DFT results

HfIr3Al2 (P4/mmm) by DFT (r2SCAN) => worst-axis resistivity scaling figure of merit ρ_0 × λ 14.6 ×10⁻¹⁶ Ω m²
AgTa(AsO₄)₂ (P3̄m1) by r2SCAN shifted to the HSE06 gap => absorption threshold for vertical transitions at α = 1 μm⁻¹ 4.90 eV, computed E_onset − E_g 0.33 eV, absorption threshold for vertical transitions at α = 10 μm⁻¹ 5.48 eV, coefficient of direct absorption for 589 nm light 0.00 per μm, η_max of an ideal 0.5 μm thick solar cell (direct transitions only) 0.0 %